DFT results

Task: estimate the HSE06+D3(BJ) result for monoclinic Sc$_{2}$O$_{2}$IBr (space group C2/m).
Answer: mean electron effective mass 1.77 electron masses

Q: What does r2SCAN+D4 give for rhombohedral Sr$_{2}$AuO$_{2}$Br (space group R$\bar{3}$m)?
A: The mean electron effective mass is 0.62 electron masses.

Q: What does r2SCAN give for rhombohedral Ba$_{3}$SeO$_{6}$ (space group R$\bar{3}$)?
A: The mean electron effective mass is 0.61 electron masses.

Task: estimate the optB88-vdW result for trigonal Li$_{2}$TeI$_{6}$ (space group P$\bar{3}$1m) (remark: doubtful).
Answer: mean electron effective mass 0.50 electron masses

Task: estimate the HSE06 result for orthorhombic IrAsTe (space group Pmn2$_{1}$).
Answer: mean electron effective mass 0.40 electron masses

Task: estimate the r2SCAN result for monoclinic Sr$_{2}$Hf$_{3}$O$_{8}$ (space group C2/m) (remark: doubtful).
Answer: mean electron effective mass 1.36 electron masses

Task: estimate the r2SCAN-L result for tetragonal Ag$_{4}$Au$_{2}$TaNbS$_{8}$ (space group P$\bar{4}$m2).
Answer: mean electron effective mass 0.43 electron masses

Task: estimate the PBEsol result for CaMg3C6 (space group Pm).
Answer: mean electron effective mass 0.57 electron masses

Task: estimate the PBEsol result for tetragonal B$_{2}$CSe (space group I$\bar{4}$2d).
Answer: mean electron effective mass 0.32 electron masses

Task: estimate the r2SCAN+SOC result for rhombohedral Ca$_{3}$Zn$_{3}$BiP$_{2}$H$_{3}$ (space group R3).
Answer: mean electron effective mass 0.43 electron masses

Task: estimate the HLE17 result for orthorhombic Al$_{2}$SnO$_{5}$ (space group Cmcm).
Answer: mean electron effective mass 0.46 electron masses

Task: estimate the PBEsol result for tetragonal Cu$_{2}$GaScTe$_{4}$ (space group I$\bar{4}$).
Answer: mean electron effective mass 0.56 electron masses

Task: estimate the SCAN result for cubic CsRb$_{2}$As (space group Fm$\bar{3}$m).
Answer: mean electron effective mass 0.17 electron masses

Task: estimate the r2SCAN result for TiSi2C3 (space group Pmm2) (remark: doubtful: two programs disagree under PBEsol).
Answer: mean electron effective mass 0.53 electron masses

Task: estimate the r2SCAN+rVV10 result for Ca2SnI6 (space group C2/m).
Answer: mean electron effective mass 0.60 electron masses

Task: estimate the OFR2 result for orthorhombic Cs$_{4}$Mg$_{2}$Zn$_{2}$As$_{3}$P (space group Fmm2).
Answer: mean electron effective mass 0.23 electron masses

Q: What does r2SCAN+D3(BJ)-ATM give for rhombohedral Ga$_{6}$ScAlO$_{12}$ (space group R$\bar{3}$)?
A: The mean electron effective mass is 0.30 electron masses.

Task: estimate the PBEsol result for monoclinic Mg$_{4}$CdZnO$_{6}$ (space group C2/m).
Answer: mean electron effective mass 0.29 electron masses

Q: What does LDA give for monoclinic Pb$_{2}$Sb$_{2}$O$_{4}$IBr (space group Pm) (remark: doubtful: it relaxed to a cell whose proportions differ from the given one's by over 8%)?
A: The mean electron effective mass is 0.85 electron masses.

Task: estimate the r2SCAN+SOC result for monoclinic Na$_{2}$LaScSeS$_{3}$ (space group Pm) (remark: doubtful).
Answer: mean electron effective mass 0.73 electron masses

Q: What does PBEsol give for NaBaAgSnSe4 (space group I-4)?
A: The mean electron effective mass is 0.21 electron masses.

Task: estimate the AM05 result for orthorhombic GaVO$_{4}$ (space group Cmcm).
Answer: mean electron effective mass 2.66 electron masses

Q: What does PBEsol give for monoclinic Sc$_{4}$S$_{3}$O$_{5}$ (space group Cm) (remark: doubtful)?
A: The mean electron effective mass is 1.12 electron masses.

Q: What does HISS give for rhombohedral InGa$_{3}$P$_{3}$Sb (space group R3m)?
A: The mean electron effective mass is 0.12 electron masses.

Q: What does PBEsol give for monoclinic MgCd$_{3}$S$_{2}$Te$_{2}$ (space group Pm)?
A: The mean electron effective mass is 0.11 electron masses.

Q: What does r2SCAN+D3(BJ) give for monoclinic KLu$_{2}$TaO$_{6}$ (space group C2/m)?
A: The mean electron effective mass is 1.37 electron masses.

Q: What does TASK give for rhombohedral SrSnF$_{6}$ (space group R$\bar{3}$m)?
A: The mean electron effective mass is 0.79 electron masses.

Q: What does r2SCAN give for rhombohedral LiIn$_{2}$NbO$_{6}$ (space group R3)?
A: The mean electron effective mass is 0.49 electron masses.

Task: estimate the HSE06 result for tetragonal AuCuAl$_{2}$Te$_{4}$ (space group I$\bar{4}$2m).
Answer: mean electron effective mass 0.13 electron masses

Q: What does WC give for cubic Tl$_{2}$NaIrF$_{6}$ (space group Fm$\bar{3}$m)?
A: The mean electron effective mass is 0.51 electron masses.

Task: estimate the LDA result for Na2BiH (space group I4mm).
Answer: mean electron effective mass 0.07 electron masses

Task: estimate the r2SCAN result for orthorhombic ordered MgS$_{0.2}$Se$_{0.8}$ (space group Immm) (remark: doubtful).
Answer: mean electron effective mass 0.31 electron masses